cubic diamond (C), substitutional fluorine dopant, q = -1, 2 unpaired spins | DFT-HSE06 (remark: from a small supercell, whose images affect the defect strongly) | shortest F–C interatomic distance: 1.33 Å | bond-stretching force constant k between F and its nearest C neighbor: 31.7 eV/Å² | fluorine–carbon separation for the 2nd through 4th closest neighboring carbon atoms: 2.00 Å | radial force constant k_r between F and each of the 2nd to 4th closest neighbouring C atoms: 9.0 eV/Å²